DFT results

- TiN(001)/a-Al2O3/TiN(001) MIM structure, model's 14 N atoms bonded to five Ti and one Al in the electrode in a stack: PBEsol on r²SCAN geometries (remark: atoms' shifts narrowly missed their lab check; one small model of the interface; the stack has a lower, rebuilt form) average initial-state shift of the nitrogen 1s binding energy with respect to its mean value inside the electrode -0.19 eV, minimum initial-state N 1s core-level shift relative to the mean line inside the electrode -0.33 eV, maximum initial-state N 1s binding energy minus the mean value inside the electrode 0.01 eV
- Si3N4 on the polar faces of Al0.25Ga0.75N, model's 7 N atoms bonded to two Si and one Ga in the amorphous Si3N4 in a stack: PBEsol on HSE06 geometries (remark: atoms' shifts narrowly missed their lab check; one small model of the interface; includes this model's interface dipole) average initial-state binding-energy shift ΔEB of the N 1s level from its mean in the interior of the Al0.25Ga0.75N -0.82 eV, minimum nitrogen 1s binding energy shift excluding final-state effects, measured from the average line inside the Al0.25Ga0.75N -1.02 eV, maximum nitrogen 1s binding-energy shift neglecting final-state relaxation, relative to the Al0.25Ga0.75N-interior mean -0.40 eV
- TiN(001)/a-HfO2/TiN(001) MIM structure, model's 12 N atoms bonded to five Ti in the electrode in a stack: PBEsol on r²SCAN geometries (remark: atoms' shifts narrowly missed their lab check; one small model of the interface; the stack has a lower, rebuilt form) average initial-state shift of the nitrogen 1s binding energy with respect to its mean value inside the electrode -0.33 eV, minimum initial-state N 1s core-level shift relative to the mean line inside the electrode -0.44 eV, maximum initial-state N 1s binding energy minus the mean value inside the electrode -0.18 eV